Mo₃PdSe₈ in R3̄ by AM05 (remark: doubtful: it includes the strain energy of another functional's geometry) → ΔE_mix vs. Pa3̄ PdSe₂ and Pa3̄ MoSe₂ -66.03 meV/atom